Simulation summary

InTi4SiN2 (P-6m2) was studied in r²SCAN, where its unscreened Drude plasma energy equals 3.89 eV, its smallest principal value of unscreened ħω_p equals 2.62 eV, its lowest plasmon energy equals 15.16 eV, its solar absorptivity of the opaque material equals 43 %, its VLT (10 nm film) equals 23 % and its hyperbolic spectral bandwidth Δ(ħω) equals 0.00 eV.
Within r²SCAN+rVV10, Rb2CaHg2Se4 (C2/m) is found to have a magnitude of CQ(Ca) of 3.20 MHz and a highest Ca NQR frequency of 0.683 MHz.
the rubidium copper gold phosphide Rb4CuAuP2 (C2/m) was studied in r²SCAN+rVV10, where its convex hull distance ΔE_hull equals 0.0 meV atom⁻¹, its cohesive energy per atom equals 2.78 eV/atom, its theoretical density equals 4.73 g/cm³ and its formation energy per atom including spin-orbit coupling equals -0.480 eV/atom.
Within r²SCAN+U+rVV10, Fr2AgMoCl6 (Fm-3m) is found to have an average QTAIM charge of Fr of 0.89 e, an average QTAIM charge of Ag of 0.68 e, an average QTAIM charge of Mo of 1.73 e and an average QTAIM charge of Cl of -0.70 e.
the francium yttrium fluoride FrY3F10 (Fm-3m) was studied in r²SCAN, where its me* equals 3.10 mₑ.
Within r²SCAN, the Sc-Hf-Ni-Ga compound ScHfNi2Ga4 (Amm2) is found to have an intraband plasma frequency of 3.55 eV, a √⟨v_F²⟩ of 5.56 ×10⁵ m/s, a ρ·λ of 23.8 ×10⁻¹⁶ Ω m², a lowest plasma frequency ωp of 2.11 eV, a largest principal plasma frequency of 4.14 eV and an electrical resistivity times electron mean free path (ρ·λ) for transport along the best axis of 17.5 ×10⁻¹⁶ Ω m².
Within HSE, NiBrCl (Pmn21) is found to have a largest sphere-integrated Ni moment magnitude of 1.66 Bohr magnetons, a largest sphere-integrated Br moment magnitude of 0.15 Bohr magnetons and a largest sphere-integrated Cl moment magnitude of 0.13 Bohr magnetons.
the Ag-Zn-Al compound AgZn2Al (Pmm2) was studied in r²SCAN, where its electric field gradient Vzz at Ag equals 1.58 ×10²¹ V/m², its quadrupole asymmetry parameter for silver equals 0.09, its electric field gradient Vzz at Al equals -0.14 ×10²¹ V/m², its quadrupole asymmetry parameter for aluminum equals 0.61, its magnitude of CQ(Al) equals 0.489 MHz and its highest Al NQR frequency equals 0.138 MHz.